First-principles data

When C26H28Cl2N4O2RuS2 [C2] is calculated with r2SCAN+rVV10, the H–C nearest-neighbor distance is 1.08 Å, the N–C nearest-neighbor distance is 1.32 Å, the d_NN(C–C) is 1.39 Å, the O–S nearest-neighbor distance is 1.49 Å, the C–Cl nearest-neighbor distance is 1.74 Å and the N–Ru nearest-neighbor distance is 2.08 Å.

We ran DFT (r2SCAN) on ScWMo2 [Imm2, no. 44] and found that its d_NN(Mo–Mo) is 2.68 Å, its W–Mo nearest-neighbor distance is 2.69 Å and its Sc–Mo nearest-neighbor distance is 2.79 Å.

When Ba4AsSeBr2 [P2/m] is calculated with r2SCAN+rVV10, the Ba–As nearest-neighbor distance is 3.19 Å, the Ba–Se nearest-neighbor distance is 3.25 Å and the Ba–Br nearest-neighbor distance is 3.39 Å.

We ran DFT (r2SCAN) on MoMn [R-3m, no. 166] and found that its d_NN(Mn–Mn) is 2.37 Å, its d_NN(Mo–Mo) is 2.48 Å and its Mo–Mn nearest-neighbor distance is 2.51 Å.

When KSmIn2I6 [R3, no. 146] is calculated with r2SCAN+rVV10, the Sm–I nearest-neighbor distance is 3.06 Å, the K–I nearest-neighbor distance is 3.39 Å and the In–I nearest-neighbor distance is 3.42 Å.

When Cs2GeBr2Cl4 [I4/mmm, no. 139] is calculated with r2SCAN+rVV10, the Ge–Cl nearest-neighbor distance is 2.32 Å, the Ge–Br nearest-neighbor distance is 2.48 Å and the Cs–Cl nearest-neighbor distance is 3.63 Å.

We ran DFT (r2SCAN) on Fe3Co4Al [P4/mmm, no. 123] and found that its Fe–Co nearest-neighbor distance is 2.44 Å and its Co–Al nearest-neighbor distance is 2.48 Å.

We ran r2SCAN+rVV10 on CaSnS2 [P21/m] and found that its Sn–S nearest-neighbor distance is 2.63 Å and its Ca–S nearest-neighbor distance is 2.72 Å.

We ran DFT (r2SCAN) on GdAu2Si2 [I4/mmm] and found that its d_NN(Si–Si) is 2.30 Å, its Au–Si nearest-neighbor distance is 2.55 Å and its Gd–Si nearest-neighbor distance is 3.23 Å.

When C4H6N4O [P2_1/c, no. 14] is calculated with r2SCAN+rVV10, the H–N nearest-neighbor distance is 1.01 Å, the C–N nearest-neighbor distance is 1.16 Å, the C–O nearest-neighbor distance is 1.27 Å and the d_NN(C–C) is 1.39 Å.

We ran DFT (r2SCAN) on Ca2AgTeO6 [P1, no. 1] and found that its Te–O nearest-neighbor distance is 1.89 Å, its Ag–O nearest-neighbor distance is 2.14 Å and its Ca–O nearest-neighbor distance is 2.26 Å.

When YSc5Mg4 [P4/mmm, no. 123] is calculated with DFT (r2SCAN), the Sc–Mg nearest-neighbor distance is 3.11 Å and the Y–Sc nearest-neighbor distance is 3.43 Å.

When C12H12N6O4 [P-1] is calculated with r2SCAN+rVV10, the C–H nearest-neighbor distance is 1.08 Å, the d_NN(N–N) is 1.14 Å, the C–O nearest-neighbor distance is 1.21 Å and the d_NN(C–C) is 1.38 Å.

When Rb2AcPuO6 [Fm-3m, no. 225] is calculated with r2SCAN+U, the Pu–O nearest-neighbor distance is 2.01 Å, the Ac–O nearest-neighbor distance is 2.47 Å and the Rb–O nearest-neighbor distance is 3.17 Å.

We ran DFT (r2SCAN) on half-Heusler NbCoGe and found that its Co–Ge nearest-neighbor distance is 2.46 Å and its Nb–Co nearest-neighbor distance is 2.46 Å.

We ran r2SCAN+U on SrCuMg30O32 [P4/mmm, no. 123] and found that its Cu–O nearest-neighbor distance is 1.91 Å, its Mg–O nearest-neighbor distance is 1.96 Å and its Sr–O nearest-neighbor distance is 2.30 Å.